DFT results

| Compound | System | Theory | Remark | Result |
|---|---|---|---|---|
| Cu(100) + 1.0 Cl/nm² (adsorbed on the bare surface) | removal of one surface atom as CuCl(g), 1.01 nm² cell | RPBE//r2SCAN+rVV10 | not checked against measurements; an upper bound | removal energy at the easiest site found, with any ligands taken from the surface 2.84 eV |
| gaseous W(OH)2⁺ | cation of: dihydroxotungsten | ωB97M-V//ωB97X-D3(BJ) | - | spin multiplicity of the ground state 4 |
| the third transition state in the aqueous cleavage of the Si-C bond of Si(NH2)3-CH2SiH3 (a cluster model of SiCN) by acid hydrolysis with H3O⁺ | 3 further explicit waters, etchant at 1 mol/L, associative path; at this point: Si-C breaks and H transfer | ωB97M-V/SMD//B3LYP-D4 | - | Si-C Wiberg bond order (bond to the leaving group) 0.14; net atomic charge of the silicon centre from intrinsic atomic orbitals 1.80 e; IAO partial charge of the leaving carbon atom -1.17 e |
| dehydrated amorphous SiO2 surface exposing strained silicon atoms and bearing 1.4 free OH groups per square nanometer | surface Si atom (bonded to 3 O, and to O of the adsorbate; 3.1 Å below the adsorbate-free surface's top heavy atom) beside reacted MeCHO (inserted into a surface Si-O bond), coverage 0.69 per nm² | PBEsol ΔSCF on r2SCAN+rVV10 geometries | its lab check passed, but had no case like this; one small patch, and a learned potential made the glass; the surface is metastable, as it has a lower form; other products may be lower | Si 2p3/2 BE (vs. E_vac of the adsorbate-free surface, one-point calibration to experiment) 108.47 eV; Si 2p3/2 relative binding energy (substrate line set to zero) -0.10 eV |
| interstitial N solute at the symmetric tilt grain boundary of C11b WSi2 with boundary plane (103) and tilt axis [010] | one solute atom per 1.00 nm² | RPBE | not checked against measurements | ground-state-site segregation energy from an interstitial site in bulk WSi2 (negative if energetically favourable) -1.33 eV |
| the gas-phase dissociative ionization e⁻ + RhCp(CO)(NCMe) → Rh(CO)(NCMe)⁺ + Cp + 2 e⁻ | NCMe: acetonitrile | B2GP-PLYP-D3(BJ)//ωB97X-D3(BJ) | not checked against measurements; a ground state's spin is unsure | thermochemical reaction threshold ΔE(0 K) 10.12 eV |
| bare CoSi2(111), ending in a Si-Co-Si trilayer | F atom (bonded to Si of the surface) of adsorbed atomic F, coverage 0.91 per nm² | r2SCAN on r2SCAN+rVV10 geometries | - | F Bader charge (ground state) -0.85 e; final-state Bader charge of F, including the core-hole charge -0.08 e; increase in the adsorbate's Bader electron population with the core hole (an overestimate of the charge transfer) 0.23 |
| isolated C⁰–Cs⁰ atom pair | lowest electronic state found, relative to the separate atoms | scalar-relativistic MP2 | not checked against measurements | energy relative to the separated atoms at R = 0.15 Å 10723.5 eV; energy relative to the separated atoms at R = 0.2 Å 6195.0 eV; energy relative to the separated atoms at R = 0.25 Å 3835.1 eV; energy relative to the separated atoms at R = 0.3 Å 2528.8 eV; energy relative to the separated atoms at R = 0.35 Å 1764.4 eV; energy relative to the separated atoms at R = 0.4 Å 1280.9 eV |